Simulation summary

Calculations on the MnCa₅P₄(010) surface [No. 8] (4.0 Å film) with PBEsol (remark: not the ground state) yield a surface energy of 0.74 J m-2.
Calculations on the post-perovskite MgGeO₃(110) surface (8.1 Å film) with LDA (remark: doubtful: it includes the strain energy of another functional's geometry) yield a surface energy of 1.84 J m-2.
With r2SCAN, we obtain for the Ir₄CaSi₂(001) surface [No. 136] (7.6 Å film) a surface energy of 2.27 J m-2.
Calculations on the PdTa(110) surface [No. 123] (11.8 Å film) with WC (remark: doubtful: it includes the strain energy of another functional's geometry) yield a surface energy of 2.58 J m-2.
With PBEsol, we obtain for the (11-20) surface of K6AsBi [P-6m2] (11.9 Å film) a surface energy of 0.23 J m-2.
Calculations on the ordered GaP₀.₈Sb₀.₂(010) surface [No. 8] (5.9 Å film) with SevenNet-0 (machine-learned potential) yield a surface energy of 0.60 J m-2.
With HSE12, we obtain for the ZnO₂(001) surface [No. 205] (4.9 Å film) (remark: doubtful: it includes the strain energy of another functional's geometry) a surface energy of 0.63 J m-2.
With mBEEF, we obtain for the Ir₃Si(101) surface [No. 140] (6.6 Å film) (remark: doubtful: it includes the strain energy of another functional's geometry) a surface energy of 2.54 J m-2.
With PBEsol, we obtain for the ZnBaSi(112̄0) surface [No. 194] (8.6 Å film) a surface energy of 0.83 J m-2.
Calculations on the TlFe₂Se₂(100) surface [No. 139] (5.4 Å film) with PET-OMat-S (machine-learned potential) yield a surface energy of 0.50 J m-2.
Calculations on the Ni₃Ge₂(101̄1) surface [No. 166] (8.3 Å film) with HISS (remark: doubtful: it includes the strain energy of another functional's geometry) yield a surface energy of 1.61 J m-2.
Calculations on the ZnRu₂W(110) surface [No. 225] (6.4 Å film) with HSE06 (remark: doubtful: it includes the strain energy of another functional's geometry) yield a surface energy of 2.98 J m-2.
Calculations on the (010) surface of Y6AsSe5 [C2/m] (18.1 Å film) with r²SCAN+SOC (remark: doubtful: it includes the strain energy of another functional's geometry) yield a surface energy of 0.91 J m-2.
Calculations on the RhTeS₂(112̄0) surface [No. 166] (7.1 Å film) with HSE06 (remark: doubtful: it includes the strain energy of another functional's geometry) yield a surface energy of 0.67 J m-2.
With vdW-DF2, we obtain for the Cu₆PdPt₅(001) surface [No. 10] (19.5 Å film) (remark: doubtful: it includes the strain energy of another functional's geometry) a surface energy of 0.83 J m-2.
Calculations on the SnRuCe(010) surface [No. 12] (9.5 Å film) with HSE06 (remark: doubtful: it includes the strain energy of another functional's geometry) yield a surface energy of 1.20 J m-2.
Calculations on the (101) surface of Mn2FeB2 [P4/mbm] (6.4 Å film) with BEEF-vdW (remark: doubtful: it includes the strain energy of another functional's geometry) yield a surface energy of 3.15 J m-2.
Calculations on the (010) surface of Cd3Se2Te [Imm2] (6.6 Å film) with bond-order (force field) yield a surface energy of 0.71 J m-2.
With HSE12, we obtain for the (100) surface of BaCuSn3 [I4mm] (9.8 Å film) (remark: doubtful: it includes the strain energy of another functional's geometry) a surface energy of 0.50 J m-2.
With mBEEF, we obtain for the In₂TeMoO₈(010) surface [No. 65] (6.9 Å film) (remark: doubtful: it includes the strain energy of another functional's geometry) a surface energy of 0.18 J m-2.
Calculations on the Al₂HfSc₄(0001) surface [No. 166] (14.5 Å film) with optB88-vdW (remark: doubtful: it includes the strain energy of another functional's geometry) yield a surface energy of 1.30 J m-2.
Calculations on the TiSe(112̄0) surface [No. 187] (11.8 Å film) with HSE06 (remark: doubtful: it includes the strain energy of another functional's geometry) yield a surface energy of 1.25 J m-2.
Calculations on the ordered Ba₀.₅Ca₀.₅S(112̄0) surface [No. 194] (8.3 Å film) with r2SCAN yield a surface energy of 0.71 J m-2.
With HSE06, we obtain for the Au₂ThSi₂(100) surface [No. 139] (6.5 Å film) (remark: doubtful: it includes the strain energy of another functional's geometry) a surface energy of 1.27 J m-2.